Simulation summary

* amorphous form of In2O3, O atom (neighbours In at 2.05 Å (which has 4 O), In at 2.14 Å (4 O), In at 2.24 Å (6 O), In at 2.51 Å (6 O); 1.92 Å from the defect) at an O vacancy with one H 3.8 Å away (charge -1; as H on metal; the missing O was bonded to 3 In; the metals nearest to the vacant site are In at 1.8 Å, In at 1.9 Å, In at 2.2 Å, In at 3.5 Å and In at 3.5 Å): r²SCAN ΔSCF (remark: not checked against measurements; a learned potential made the glass; it may ionize in a larger cell; metals trap two of the electrons, and in HSE06 such forms are almost never as stable as charge +1; without the cell's charged background, about 0.2 eV higher per unit of positive charge) EB(O 1s) − ⟨EB(O 1s, defect-free film)⟩ -0.29 eV
* unsupported (001) nanosheet comprising 6 cationic layers of orthorhombic Pca21-Hf0.5Zr0.5O2, P along c, Hf/Zr alternating planes, 1×2, +P face capped with 2 OH⁻ and −P face with 2 H⁺, 2×Nd_Hf and 1×V_O per 53 Å² cell, dopants in the topmost cation layer at the OH⁻-capped +P face: PBEsol on r²SCAN+rVV10 geometries (remark: the same calculation in r2SCAN+rVV10 missed its lab check; includes a lasting rearrangement of the host; the doped film is only metastable with the dopants in the middle; includes a rearrangement of a face with the dopants in the middle) Nd segregation energy relative to the central layer of the film, negative for favorable segregation -0.512 eV per Nd
* oxidation of Si(OSiH3)3-H at its Si-H bond by H2SO5 in aqueous solution (Si native oxide cluster model), +3 explicit H2O, [preassociated etchant] = 1 M, stepwise oxidation: ωB97M-V/SMD//B3LYP-D4 (remark: this method missed its lab check; the change with temperature is unreliable) Gibbs free energy barrier at 80 °C (largest rise from the reactants or any preceding minimum) 138.4 kJ mol⁻¹, log10 of the per-bond transition state theory rate in s⁻¹ at 80 °C with 1 M preformed etchant complex -7.6, Gibbs free energy barrier at 130 °C (largest rise from the reactants or any preceding minimum) 148.9 kJ mol⁻¹, log10 of the per-bond transition state theory rate in s⁻¹ at 130 °C with 1 M preformed etchant complex -6.4
* P at the (114)[1-10] Σ9 STGB of fcc Rh, solute coverage 0.82 atoms/nm²: GGA-PBEsol (remark: the same calculation in r2SCAN missed its lab check) segregation energy at the most stable site, relative to the most stable site in bulk Rh (negative = bound) -0.80 eV
* Ge(100)-(2×1), with one H on each dimer atom, etch step (*Ge)2(*GeH)GeH + H2O(g) + H2O(g) → (*Ge)2GeH(OH) + *GeH2 + H2O(g) (H2O breaking the Ge-Ge dimer bond, with a second H2O as the proton's relay), 1.28 nm² cell: RPBE//r²SCAN+rVV10 (remark: r2SCAN+rVV10 missed its lab check on barriers) barrier height ΔE‡ above the adsorbed pre-reaction complex 1.12 eV, transition-state energy minus the sum of the isolated reactant energies 1.20 eV, E(TS) − E(adsorbed products) 0.77 eV
* α-quartz GeO2 (P3121), P on Ge's site next to a vacancy of O, charge -1, C1 symmetry, local vibrational mode: the 7th highest of 7, in a phonon gap: r2SCAN meta-GGA fractional contribution to the kinetic energy of the mode from one oxygen atom located 1.59 Å from the defect phosphorus 0.27, fractional contribution to the kinetic energy of the mode from one oxygen atom located 1.48 Å from the defect phosphorus 0.14, mode kinetic energy fraction on the defect P 0.13, mode kinetic energy fraction on the larger contributor of 2 nearby Ge atoms 0.08, fractional contribution to the kinetic energy of the mode from one oxygen atom located 1.55 Å from the defect phosphorus 0.07, fractional contribution to the kinetic energy of the mode from one oxygen atom located 1.58 Å from the defect phosphorus 0.06
* amorphous Ga-Zn oxide (Ga:Zn = 1:2), Ga atom (with a share of the trapped electrons; neighbours O at 1.83, 1.90 and 1.91 Å; nearest metal Ga at 2.48 Å; 1.43 Å from the defect) at an O vacancy (charge 0; the missing O was bonded to 3 Ga; nearest metals Ga at 1.4 Å, Ga at 1.7 Å, Ga at 2.4 Å, Zn at 3.4 Å and Zn at 3.7 Å): r²SCAN ΔSCF (remark: not checked against measurements; a learned potential made the glass; includes a lasting rearrangement of the glass) EB(Ga 2p) − ⟨EB(Ga 2p, defect-free film)⟩ -0.15 eV
* Au atom occupying an W site in amorphous Ni55W45, averaged over sites: PBEsol on r²SCAN geometries (remark: the same calculation in r2SCAN missed its lab check; a learned potential made the glass; only 1 site gave a value; sites were chosen for an easy hop of the host's atom) activation energy of the vacancy hop relative to that of W itself (difference in barriers minus vacancy binding) -0.82 eV
* amorphous In-Zn-O with In:Zn = 5:1, interstitial H (charge 0; as H on metal; nearest metals Zn at 1.8 Å, In at 2.2 Å, In at 2.8 Å, In at 3.0 Å and Zn at 3.1 Å): r2SCAN meta-GGA (remark: not checked against measurements; a learned potential made the glass; the structure isn't a minimum in HSE06; this form is never the stable one in HSE06) In, Ga and H hyperfine-induced ESR width (SD of the full spectrum about its centre) 27.5 mT, rms width of the whole ESR spectrum from In, Ga and H hyperfine coupling with the dominant nucleus omitted 14.4 mT, PR_spin (fraction of cell, ≈170 atoms) 0.032
* hydroxylated α-Al2O3(0001) surface with 15.3 nm⁻² of bridging OH, reaction O-H* + Al(OMe)3 → O-Al(OMe)2* + MeOH (first ligand exchange), 1.37 nm² supercell: HSE06-D3(BJ)//r²SCAN+rVV10 computed thin-slab Eg including surface states prior to reaction 5.65 eV, highest occupied orbital energy E_HOMO of the unreacted slab (vacuum level at zero) -6.33 eV, lowest unoccupied orbital energy of the unreacted slab on the vacuum scale -0.68 eV, computed energy gap of the thin slab including surface states at the reaction's saddle point 5.87 eV, computed band gap of the thin slab after the reaction step (surface states included, any gas-phase product removed) 5.71 eV, slab HOMO energy vs. vacuum after reaction (any gas-phase product removed) -6.61 eV
* amorphous Ga-Zn-O with Ga:Zn = 5:1, Zn atom (bonded to 4 O; 2.71 Å from the defect) at an O vacancy holding two H (charge 0; as two H on metals; the missing O was bonded to 3 Ga; nearest metals Ga at 1.7 Å, Ga at 1.9 Å, Ga at 2.1 Å, Zn at 2.9 Å and Ga at 3.0 Å): HSE06 on r²SCAN geometries (remark: such values missed their lab check; a learned potential made the glass) nuclear quadrupole coupling constant C_Q of ⁶⁷Zn -14.9 MHz
* isolated Fe adatom on Ir(111): RPBE (remark: the same calculation in r2SCAN+rVV10 missed its lab check on metal adatoms) energy of adsorption from the free atom (negative for stable adsorption) -3.787 eV
* surface step Zr(CH3CH(CH2)CH3)Cl3* → ZrCl3* + CH3CH(CH2)CH3* on ZrAl3(110) (D023 structure, Al-terminated): harmonic transition-state theory on rev-vdW-DF2 (remark: this method missed its lab check on barriers) log₁₀ of the forward rate constant kf (s⁻¹) at 200 °C 8.4, log₁₀ of the forward rate constant kf (s⁻¹) at 300 °C 9.4, log₁₀ of the forward rate constant kf (s⁻¹) at 400 °C 10.1, lg(k_rev/s⁻¹) at 300 °C, site-normalised, unit coverages 11.3
* cubic La2O3 (Ia-3), interstitial Cl: r²SCAN with HSE06 band edges (remark: a lower state may be missing; r2SCAN misplaces the host's 4f levels; the host's gap may be too narrow; the guest may have taken a host atom's site) (+1/-1) CTL above the VBM 1.22 eV, (+1/-1) CTL below the CBM 3.71 eV
* reaction Mo((CH3)3CN)2(N(CH3)2)2* → Mo(CH3C(CH2)(CH3)N)((CH3)3CN)(N(CH3)2)2* + H* on Si-terminated tetragonal MoSi2(112) precovered with 19.4 Mo per nm², surface cell area 1.65 nm²: harmonic transition-state theory on RPBE//rev-vdW-DF2 (remark: may be too fast, as any rise to the separated fragments isn't counted) log10 of the reactive sticking coefficient at 300 °C -0.5
* fluorinated wurtzite ZnO(10-10), with 11.9 F per nm², ligand transfer F* + CH3COCl → Cl* + CH3COF, which hands Cl to a top Zn atom (originally bonded to 4 F and 1 O), 1.34 nm² cell: r²SCAN+rVV10 (remark: the surface is metastable, as it has a lower form) QTAIM charge of the reacting Zn atom in the transition state 1.43 e, QTAIM charge of the reacting F atom in the transition state -0.78 e, QTAIM charge of the reacting C atom in the transition state 1.27 e, QTAIM charge of the reacting Cl atom in the transition state -0.56 e
* amorphous In-Zn-O with In:Zn = 1:1, O atom (neighbours Zn at 1.97 Å (which has 4 O), In at 2.22 Å (4 O), In at 2.26 Å (5 O), In at 2.30 Å (5 O); 4.16 Å from the defect) at an O vacancy holding one H (charge 0; as H on metal; the missing O was bonded to 3 In; nearest metals In at 2.0 Å, In at 2.3 Å, Zn at 2.8 Å, In at 2.8 Å and Zn at 3.2 Å): HSE06 on r²SCAN geometries (remark: not checked against measurements; a learned potential made the glass; it may ionize in a larger cell; this form is never the stable one in HSE06) ¹⁷O a_iso -110 MHz, ¹⁷O hyperfine coupling Axx (smallest-magnitude principal value) -97.0 MHz, oxygen-17 principal hyperfine parameter A of intermediate magnitude -97.0 MHz, ¹⁷O hyperfine tensor eigenvalue of greatest magnitude -135 MHz
* cubic TiN (Fm-3m), decohesion at a (100) layer of vanadium atoms substituting for titanium, 1 V per 4 primitive 2D cells (2.79 nm⁻²), neutral cell, cleavage plane between layers 2.12 Å apart, both faces expose Ti and N: r2SCAN meta-GGA (remark: not checked against measurements) change in unrelaxed cleavage energy per V atom with respect to the pristine crystal 0.06 eV, peak tensile stress in unrelaxed cleavage 32.4 GPa, relative change in cohesive strength (peak traction) vs. the pure crystal 1.1 %
* hexagonal SiC (P6_3mc), Cl_C at the C core of the vacancy-type Frank partial dislocation, 4H polytype, b = 1/4[0001], u = ⟨11-20⟩, stacking-fault plane (0001), lowest-energy core model found, linear defect density 1 per 12.3 Å: r2SCAN meta-GGA nearest-neighbor distance of Cl at the dislocation core, charge state 0 2.12 Å, Löwdin atomic charge of Cl at the dislocation core (defect charge state 0) 0.03 e, Hirshfeld μ(Cl), core site, charge state 0 0.04 Bohr magnetons, distance from the dislocation core center to the most stable site, q = 0 2.3 Å, Voronoi excess volume, before segregation, of its most favourable core site at charge 0 -0.4 %
* C₃≡Si• defect near the nitrided SiO2/4H-SiC interface on the (0001) and (000-1) faces, 0.7 Å into the 4H-SiC from interface 1, the Si face, (0001), of 4H-SiC against nitrided SiO2, total charge 0, reaction: Si-F + H2O → Si-OH + HF: HSE06 hybrid DFT (remark: one path at one site in one model; an end point may not be fully relaxed; the path dips below its start; not checked against measurements) E_rel of the initial state (ref. charge-neutral passivated site alone and free H2O) 0.58 eV
* Si(110), with one H on each top Si atom, then modified (added HF: 1.6 per nm²), recoil ejection of H from the surface, kick along the outward normal to the H atom, which has 1 H-Si bond to the surface and lies 0.71 Å below the highest atom, 1.25 nm² cell at 0 K, one trajectory after a recoil of 4.434 eV: r²SCAN molecular dynamics peak restoring force on H 2.77 eV/Å, H rise at F_max 1.24 Å, outgoing angle θ_out measured from the normal as the H gets clear of the surface 38 degrees, parallel kinetic energy E∥ of H on clearing the surface 0.10 eV, slab kinetic energy as the H atom clears the surface 0.10 eV, maximum atomic displacement in the slab as the H atom clears the surface 0.23 Å
* HfO2/SiO2/Si0.75Ge0.25(001) (channel strained to Si), O atom (bonded to 3 Si at 1.77 to 1.89 Å; 2.3 Å from the defect's centre; 1.9 Å into the amorphous SiO2 from the Si0.75Ge0.25/SiO2 interface at the channel's upper face) at a Si dangling bond (backed by one Ge, one O and one Si) with added S (charge +1; at the Si0.75Ge0.25/SiO2 interface at the channel's upper face) in a stack: PBEsol ΔSCF on HSE06 geometries (remark: atoms' shifts narrowly missed their lab check; one small model of the interface; the alloy is an ordered stand-in; the defect has rebonded away from its first site) ΔEB(O 1s) relative to the average inside the defect-free amorphous SiO2 on the upper channel surface 1.38 eV, initial-state effect on the O 1s core-level shift relative to the mean O 1s line of pristine amorphous SiO2 on the channel's upper face 2.31 eV, final-state contribution to the O 1s core-level shift, referenced to the mean line in the defect-free amorphous SiO2 on the channel's upper face -0.93 eV
* cubic TaC (Fm-3m), freestanding 1.11-nm-thick (110)-oriented thin film, thickness of 7 atomic planes: RPBE on rescaled r²SCAN geometries (remark: this method missed its lab check on elements' work functions) electron work function 3.88 eV
* bimolecular oxidative-addition reaction between IrCl(CO)2(g) and HI(g) producing IrHClI(CO)2(g): ωB97X-D3(BJ) reaction entropy change ΔS at 298 K and a pressure of 1 bar -144.0 J/(mol K), zero-point energy difference (products minus reactants) 10.6 kJ mol⁻¹